Simulation summary

Q: What does rVV10 give for orthorhombic CuGeO3 (remark: not the ground state)?
A: The largest local spin magnetic moment μ_spin is 0.646 μ_B.

Q: What does OFR2 give for CTi2Zr [P63/mmc, #194]?
A: The density of states within about 0.2 eV of the Fermi energy is 0.674 states/eV per atom.

Q: What does DD-RSH-CAM give for BeS2Se2Zn3 [Amm2, #38]?
A: The theoretical bandgap energy is 3.75 eV.

Task: estimate the r²SCAN result for InN4Sc2Y [Cmmm, #65] (remark: doubtful: two programs disagree under PBEsol).
Answer: harmonic average of the effective mass of holes over crystal directions 0.473 m₀

Task: estimate the HSE06+D3(BJ) result for ScSeF [C2/m].
Answer: theoretical bandgap energy 2.57 eV

Task: estimate the LAK result for Pd3Se2 [R32] (remark: doubtful: it includes the strain energy of another functional's geometry).
Answer: ΔEf -0.27 eV per atom

Q: What does HSE give for Ca6Al2C [C2/m]?
A: The theoretical bandgap energy is 0.00 eV.

Task: estimate the vdW-DF-cx result for hexagonal CoGeMn (+3% uniaxial strain along [11-20]).
Answer: net magnetization 0.95 Bohr magnetons per atom
As measured, unstrained CoGeMn (Ni2In type, P63/mmc) has a saturation moment per atom of 0.92 μB (approximate).

Q: What does PET-OMat-S (machine-learned potential) give for CSi7 [I-42m, #121] (at 7.5 GPa)?
A: The lattice thermal conductivity (κxx + κyy + κzz)/3 at 300 K is 83.05 W/mK, the in-plane (⊥ c) lattice thermal conductivity at 300 K is 88.53 W/mK, the κL,c(300 K) is 72.09 W/mK and the mean κ_lat of the monoisotopic crystal at T = 300 K is 87.02 W/mK.

Q: What does PET-OMAD-S (machine-learned potential) give for ordered Zn0.75Hg0.25S0.25Se0.25Te0.5 [Cm, #8]?
A: The volume per atom is 25.7 A^3/atom.

Task: estimate the r²SCAN result for AgCl4Cs5 [I4/mmm, #139] (+1.6% uniaxial strain along [001], other dimensions held) (remark: without LO-TO splitting).
Answer: highest phonon wavenumber at q = 0 (without LO–TO splitting) 127 cm-1

Task: estimate the r2SCAN+SOC result for Ti2Pt2Ni2InAl [P-4m2].
Answer: density of states within about 0.2 eV of the Fermi energy 0.754 states/eV per atom

Q: What does PET-MAD-S 1.6 (machine-learned potential) give for Al3Mg2Rh [R-3m, #166]?
A: The ΔEf is -0.46 eV per atom.

Task: estimate the r2SCAN+SOC result for Ba2IrZnN [P4/mmm].
Answer: volume per atom 25.4 A^3/atom

Task: estimate the r²SCAN result for ordered In0.2Ga0.2Al0.6As [Imm2, #44] (remark: without LO-TO splitting).
Answer: highest phonon wavenumber at q = 0 (without LO–TO splitting) 385 cm-1

Task: estimate the r²SCAN result for CoRhTa2 [P4/mmm, #123].
Answer: ρλ product along [001] 9.099 10⁻¹⁶ Ω m²